{"compound": "Sc4FeAl3", "space_group": "P4/mmm", "system": "(104) surface", "method": "DFT-r2SCAN", "surface energy [J/m2]": 1.4}
{"compound": "SnCdCuAgSe4", "space_group": "I-4, no. 82", "method": "DFT-HSE06", "lattice thermal conductivity along a at 300 K by the Boltzmann equation in HSE06 [W/(m K)]": 2.05, "lattice thermal conductivity along b at 300 K by the Boltzmann equation in HSE06 [W/(m K)]": 2.05, "lattice thermal conductivity along c at 300 K by the Boltzmann equation in HSE06 [W/(m K)]": 2.12, "free path beyond which half of the heat is carried at 300 K by the Boltzmann equation in HSE06 [nm]": 117.2, "mean lattice thermal conductivity with one isotope of each element at 300 K by the Boltzmann equation in HSE06 [W/(m K)]": 2.09, "share of the heat-carrying phonons' scattering that is by four-phonon collisions at 300 K by the Boltzmann equation in HSE06 [%]": 29.5}
{"compound": "Cu2InAlS4", "space_group": "I-4", "method": "r²SCAN+rVV10", "magnetic moment [μB/atom]": 0.0}
{"compound": "AlCoFe6", "space_group": "P4/mmm, no. 123", "method": "Meep, on r²SCAN", "wire-grid extinction ratio at 365 nm [dB]": 29.9, "wire-grid transmittance at 365 nm [%]": 67}